Simulation summary

## adsorbate-free Ru(0001), band of the symmetric C-H stretch of CH3 bonded to C (2 modes per cell) at the reacting site after the step SiH3(NiPr2) → SiH3* + NiPr2*, slab model with a cell area of 1.0 nm²
DFT (PBEsol) results
remark: not checked against measurements; the product may have lower forms
infrared intensity (per cell, field normal to the surface): 15 km/mol

## Pd(111) whose terrace holds 1.0 F atoms per nm², etch step *Pd + *F → PdF(g) (the Pd is an adatom, and takes F from the terrace), in-plane supercell area: 1.05 nm2
rev-vdW-DF2//r²SCAN+rVV10 results
remark: not checked against measurements; a higher saddle may lie on the way; its electronic state is in doubt
activation barrier: 0.05 eV
reverse barrier (from the adsorbed products): 0.26 eV

## OH-terminated α-cristobalite SiO$_2$(101) bearing 4.9 single Si–OH groups per square nanometer, C atom (in C5H12CuNO; bonded to 3 H and N; 1.3 Å above the adsorbate-free surface's top heavy atom) of the adsorbed product of the step O-H* + Cu(dmap)2 → O-Cu(dmap)* + Hdmap (dmap = 1-dimethylamino-2-propoxo), θ = 0.61 nm⁻²
PBEsol ΔSCF on r²SCAN+rVV10 geometries results
remark: not checked against measurements; the product may have lower forms
core-level C 1s binding-energy shift (relative to C bonded to 4 H in gaseous CH4): 0.86 eV

## aqueous conversion of [WO2(C6H5O)(OH)2]⁻ (trigonal bipyramidal, singlet, ligand bound by 1 phenolic O) to [WO3(C6H5O)]⁻ (tetrahedral, singlet, ligand bound by 1 phenolic O), balanced by liquid water; ligand, in any protonation state: phenolate
PBE0-D3(BJ)/SMD//B3LYP-D4 with no outer waters results
remark: not checked against measurements
standard Gibbs energy change at 25 °C: -8.7 kJ/mol

## InAs (F-43m) with Al on 3.12% of the In sites (5.6×10²⁰ cm⁻³), periodic array of neutral dopants, at the undoped r2SCAN+rVV10 lattice, no spin-orbit coupling
LAK on r²SCAN geometries results
remark: not checked against measurements
shift of the valence band edge on doping (aligned at the host's cores): -0.018 eV
spectral weight kept by the valence band edge: 99 %
share of the valence band edge on Al: 0.3 %
shift of the conduction band edge on doping (aligned at the host's cores): 0.006 eV
spectral weight kept by the conduction band edge: 100 %
share of the conduction band edge on Al: 1.1 %

## a free-standing (011) film of 8 cation layers cut from polar orthorhombic (Pca21) HfO2, polar axis c, with 1 × (3 O replaced by 2 N) on each face per 37 Å² cell
HSE06 on r²SCAN+rVV10 geometries results
remark: not checked against measurements; the k-mesh can miss a band edge
electron affinity (from the bulk band edge, polarization's positive face): 0.99 eV
electron affinity (from the bulk band edge, polarization's negative face): 1.74 eV

## bare Pt(111), C atom (bonded to H, N and C, and to Pt of the surface; one of 2 alike) of intact adsorbed pyridine, coverage 0.94 per nm²
r²SCAN+rVV10 results
bond length C-H: 1.09 Å
bond length C-N: 1.39 Å
bond length C-C: 1.43 Å
bond length C-Pt (to the surface): 2.20 Å
height above the adsorbate-free surface's top heavy atom: 2.1 Å

## hydroxylated β-Ga2O3(010), with 5.8 terminal OH and 5.8 bridging OH per nm², reaction O-In(acac)2* + H2O → O-In(OH)(acac)* + Hacac (co-reactant's ligand exchange; following O-H* + In(acac)3 → O-In(acac)2* + Hacac; the grafted In is bonded to one O and two OH of the surface), 1.37 nm² cell
transition-state theory on RPBE//r²SCAN+rVV10 results
remark: r2SCAN+rVV10 missed its lab check on barriers; a higher saddle may lie on the way; a lower path may exist; the barrier may be largely the molecule's release from another site; the reference surface relaxed to a lower form; this method's largest rise lies between other states
log10 of the rate of crossing the barrier in s⁻¹ (from the gas at 1 Torr, per free site, 100 °C): -12.7
log10 of the rate of crossing the barrier in s⁻¹ (from the gas at 1 Torr, per free site, 200 °C): -9.7
log10 of the rate of crossing the barrier in s⁻¹ (from the gas at 1 Torr, per free site, 300 °C): -7.7
log10 of the rate of crossing the barrier in s⁻¹ (from the gas at 1 Torr, per free site, 400 °C): -6.3
log10 of the rate constant of crossing the barrier in s⁻¹ (from the adsorbed state, 100 °C): -7.5
log10 of the rate constant of crossing the barrier in s⁻¹ (from the adsorbed state, 200 °C): -3.2

## interfacial Ru at coincident Ir(111)/Ti(0001), interfacial solute density of one atom per 1.02 nm², 16:13 surface cells in coincidence at 13.9°, titanium layer strained by 2.7% and 2.7%
RPBE results
remark: the same calculation in r2SCAN missed its lab check; an idealized interface, with no sites tried inside the Ti; the interface's composition is only metastable; a lower structure may exist; the conductor would break within itself first
Rice-Wang change in the work of separation per solute atom (negative if embrittling) (solute on the Ti fracture surface): -0.24 eV

## tantalum(IV) carbide (Fm-3m), migration of the Br interstitial, Br_C at rest (C ejected), p(Br$_2$) = 1 bar, infinite dilution, compound formation suppressed
RPBE + harmonic transition-state theory on rescaled r²SCAN geometries and vibrations results
remark: not checked against measurements; the small cell strains the interstitial, raising its energy; the small cell strains the saddle, raising its energy; a lower path may have been missed
log10 of the permeability in atoms/(m s) (100 °C): -184.7
log10 of the permeability in atoms/(m s) (400 °C): -94.7
log10 of the permeability in atoms/(m s) (800 °C): -53.0

## amorphous Si3N4 with 4.3 NH2 and 4.3 NH per nm², etch step (*N)2(*NH)SiF + HF(g) + NH3(g) → (*N)2SiF2 + *NH2 + NH3(g) (HF breaking the Si-N back bond (to *NH), with NH3 as the proton's relay), at the Si that starts bonded to F at 1.61, N at 1.70, N at 1.78 and N at 1.82 Å, whose 1.70 Å bond breaks, 1.16 nm² cell
r²SCAN+rVV10 results
remark: one patch of a glass that a learned potential made; one site of one small amorphous model; the surface is metastable, as it has a lower form
theoretical gap of the thin slab with its surface states (before the step): 3.86 eV

## α-aluminum(III) oxide (R-3c), Cu–Ca defect pair (Cu$_{\mathrm{i}}$–Ca$_{\mathrm{Al}}$), charge -1, spin 1/2, about C3 symmetry, nucleus: O with 4 Al at 1.80 to 2.00 Å, 4.42 Å from the atom with the most spin, mean of 3 alike
r²SCAN on HSE06 geometries results
remark: this charge is never the stable one; in a test radical the isotropic part was over 25% off the all-electron value
isotropic ¹⁷O hyperfine coupling a: -12.9 MHz
axial ¹⁷O hyperfine coupling b (A∥ = a + 2b): -0.61 MHz

## H adatom on clean wz-ZnO(10-10), single-adatom limit
DFT (PBEsol) results
remark: not checked against measurements
adsorption energy from the free atom (negative if bound): -2.620 eV

## zirconium(III) nitride (Fm-3m), vacancy-assisted Ca migration, on the Zr sublattice, in a pair with one Zr vacancy
optB86b-vdW on r²SCAN geometries results
remark: not checked against measurements; activation energies built on it missed their lab check
migration barrier (in all three dimensions): 4.52 eV
top of the highest hop in which the guest moves (above the lowest guest-vacancy pair): 3.38 eV

## 3C-carborundum (F-43m), N in an interstitial position (N$_{\mathrm{i}}$), net charge: +1, number of unpaired electrons: 2
r2SCAN meta-GGA results
distance from N to C (the nearest C): 1.33 Å
stretching force constant between N and C (the nearest C): 42.6 eV/Å²
distance from N to Si (the 2 nearest Si): 1.76 Å
stretching force constant between N and Si (the 2 nearest Si): 14.5 eV/Å²

## isolated aluminum adatom on the (111) surface of gold subjected to 1.5% tensile biaxial strain
DFT (PBEsol) results
remark: not checked against measurements; the adatom is metastable, as it's lower once it enters or rearranges the surface
hopping diffusion barrier in the easiest direction: 0.082 eV
barrier for exchange with a surface atom: 0.263 eV